CCSD(T)//PBE0-D3(BJ) predicts that the gas-phase reaction WBr4 → WBr3 + Br (remark: not checked against measurements) has a molar enthalpy of reaction at 298 K of 307.7 kJ/mol.
CCSD(T)//PBE0-D3(BJ) gives the gas-phase reaction SnCl3(NHiPr) → SnHCl3 + HN=CMe2 (remark: not checked against measurements) a reaction enthalpy change, ΔH_rxn (298 K) of 91.0 kJ/mol.
ωB97M(2)//PBE0-D3(BJ) predicts that the gas-phase reaction Lu(OiPr)3 → Lu(OH)(OiPr)2 + propene (remark: not checked against measurements) has a reaction enthalpy change, ΔH_rxn (298 K) of 65.7 kJ/mol.
ωB97M(2)//PBE0-D3(BJ) predicts that the gas-phase reaction SiCl3OCH3 → SiCl3O + CH3 (remark: not checked against measurements) has a molar enthalpy of reaction at 298 K of 418.2 kJ/mol.
CCSD(T)//PBE0-D3(BJ) gives the gas-phase reaction ZrCl4 → ZrCl3 + Cl (remark: not checked against measurements) a molar enthalpy of reaction at 298 K of 469.7 kJ/mol.
ωB97M(2)//PBE0-D3(BJ) gives the gas-phase reaction SnH3(NMe2) → SnH4 + MeN=CH2 (remark: not checked against measurements) a reaction enthalpy change, ΔH_rxn (298 K) of 79.6 kJ/mol.
RPBE//PBE0-D3(BJ) predicts that the gas-phase reaction CH2CHCHCHCCH → CH2CCHCHCCH + H has a molar enthalpy of reaction at 298 K of 360.1 kJ/mol.
r2SCAN-D4//PBE0-D3(BJ) predicts that the gas-phase reaction Te(OiPr)2 + H2O → Te(OH)(OiPr) + iPrOH (remark: not checked against measurements) has a reaction enthalpy change, ΔH_rxn (298 K) of 12.3 kJ/mol.
CCSD(T)//PBE0-D3(BJ) predicts that the gas-phase reaction CH3C(CH2)NH2 → CH3C(CH2)NH + H has a molar enthalpy of reaction at 298 K of 371.6 kJ/mol.
ωB97M(2)//PBE0-D3(BJ) gives the gas-phase reaction Si(OEt)4 → SiH(OEt)3 + MeCHO (remark: not checked against measurements) a reaction enthalpy change, ΔH_rxn (298 K) of 181.3 kJ/mol.
CCSD(T)//PBE0-D3(BJ) predicts that the gas-phase reaction AlH2(OtBu) → AlH + tBuOH (remark: not checked against measurements) has a reaction enthalpy change, ΔH_rxn (298 K) of 249.8 kJ/mol.
ωB97M-V//PBE0-D3(BJ) predicts that the gas-phase reaction CH3C(CH3)O → CH3C(CH2)O + H (remark: not checked against measurements) has a molar enthalpy of reaction at 298 K of 401.4 kJ/mol.
ωB97M-V//ωB97X-D3(BJ) predicts that the homogeneous gas-phase protolytic reaction between RhCl(PF3)2 and CH3OH producing Rh(CH3O)(PF3)2 and HCl (remark: this method missed its lab check on transition metals' reaction enthalpies) has an enthalpy change from reactants to products at 298 K of 63.0 kJ/mol, a reaction Gibbs free energy (T = 100 °C, p = 1 bar) of 74.8 kJ/mol, a reaction Gibbs free energy (T = 200 °C, p = 1 bar) of 77.8 kJ/mol, a reaction Gibbs free energy (T = 300 °C, p = 1 bar) of 80.5 kJ/mol and a reaction Gibbs free energy (T = 400 °C, p = 1 bar) of 83.2 kJ/mol.
PBE0-D3(BJ)//ωB97X-D3(BJ) predicts that the gas-phase ligand exchange Rh(cod)Cp + AlCl3 → Rh(cod)Cl + AlCpCl2 (cod: 1,5-cyclooctadiene) (remark: not checked against measurements) has an enthalpy change from reactants to products at 298 K of 119.3 kJ/mol.
r2SCAN-D4//PBE0-D3(BJ) predicts that the gas-phase reaction SiI3N(C(CH3)(NCH(CH3)2))(CH(CH3)2) → SiI3N(C(CH3)(NCH(CH3)2))(CHCH3) + CH3 (remark: not checked against measurements) has a molar enthalpy of reaction at 298 K of 281.0 kJ/mol.
r2SCAN-D4//PBE0-D3(BJ) predicts that the gas-phase reaction Nb(NEtMe)5 → Nb(NHMe)(NEtMe)4 + C2H4 (remark: not checked against measurements) has a reaction enthalpy change, ΔH_rxn (298 K) of 74.6 kJ/mol.